Calculated properties

DFT-HSE06 gives a substitutional Li atom (LiC) in cubic diamond (carbon) (0 charge state, S = 3/2, near-C3v symmetry) (remark: such values missed their lab check; not corrected for spin contamination) an axial ZFS DSS from the spin-spin interaction alone of -413 MHz and a spin-spin ZFS parameter abs(ESS) of 0.00 MHz. DD-PBE0 on HSE06 geometries gives C on O's site next to Ca on Hf's site in monoclinic HfO2 (P21/c) (charge 0, spin 1, on the O site with 3 Hf at a mean 2.08 Å, about C1 symmetry) (remark: such values missed their lab check; not corrected for spin contamination) an axial ZFS DSS from the spin-spin interaction alone of 16991 MHz and a spin-spin ZFS parameter abs(ESS) of 161 MHz.